First-principles data

DFT-PBEsol gives CaMgSi (calcium magnesium silicide) (space group Pnma) a ΔEf of -0.5 eV/atom.
PBEsol+SOC predicts that Tl2Te5 (space group I4/m) (remark: doubtful: it includes the strain energy of another functional's geometry) has a ΔEf of 0.0 eV/atom.
DFT-PBE gives ScInN2 (space group P4/mmm) (remark: doubtful: it includes the strain energy of another functional's geometry) a ΔEf of -0.7 eV/atom.
DFT-PBE gives TiSnO4 (space group Cmmm) a ΔEf of -2.3 eV/atom.
PBEsol+D3 predicts that fluorite-type AuGa2 (remark: doubtful: it includes the strain energy of another functional's geometry) has a ΔEf of -0.3 eV/atom.
DFT-PBE predicts that ZrOS (space group P213) has a ΔEf of -2.5 eV/atom.
RPBE gives TiNbSi4 (space group F222) (remark: doubtful: it includes the strain energy of another functional's geometry) a ΔEf of -0.5 eV/atom.
DFT (LDA) gives a sheet of Mn2FeO6 (space group Cmce) (1 layer) (remark: not the ground state; doubtful: it includes the strain energy of another functional's geometry) a ΔEf of -1.7 eV/atom.
DFT-PBEsol gives LaCuOS (lanthanum copper oxysulfide) (space group P4/nmm) a ΔEf of -2.1 eV/atom.
WC gives B2 TiZn (space group Pm-3m) (remark: doubtful: it includes the strain energy of another functional's geometry) a ΔEf of -0.2 eV/atom.
DFT-PBE gives TaSi3C4 (space group P3m1) (remark: doubtful: it includes the strain energy of another functional's geometry) a ΔEf of 0.0 eV/atom.
r²SCAN+D3(BJ) gives HfTiSe4 (space group P-3m1) a ΔEf of -1.4 eV/atom.
r²SCAN+D3(BJ) predicts that WMoS2Se2 (space group Pm) has a ΔEf of -0.9 eV/atom.
DFT-r2SCAN predicts that Hf3CN2 (space group Immm) has a ΔEf of -1.7 eV/atom.
WC predicts that MgTiO3 (space group C2/m) has a ΔEf of -3.1 eV/atom. When MgTiO3 (geikielite, rhombohedral, R-3) is measured, the formation enthalpy is -1573 kJ/mol, or -3.2601 eV/atom (298 K).
DFT-PBEsol gives Na2TaNbO6 (space group R3m) a ΔEf of -2.6 eV/atom.
PET-OMat-S (machine-learned potential) gives CuCrSe2 (space group R3m) a ΔEf of -0.4 eV/atom.
r²SCAN+rVV10 gives Ge4S2TeSe (space group Pm) a ΔEf of -0.2 eV/atom.
DFT (LDA) predicts that GeSi3C3Sn (space group P3m1) has a ΔEf of 0.4 eV/atom.
BLYP+D3(BJ) gives BeSnAs2 (space group R3m) a ΔEf of 0.0 eV/atom.
PET-OMat-S (machine-learned potential) gives Nb3CN2 (space group C2/m) a ΔEf of -0.8 eV/atom.
DFT-r2SCAN gives CdZnSnGeO6 (space group R3) (remark: doubtful: it includes the strain energy of another functional's geometry) a ΔEf of -1.7 eV/atom.
PBE+D3(BJ) predicts that BiSbSeTe2 (space group R3m) has a ΔEf of -0.2 eV/atom.
rev-vdW-DF2 predicts that TiPtSSe3 (space group C2/m) has a ΔEf of -0.8 eV/atom.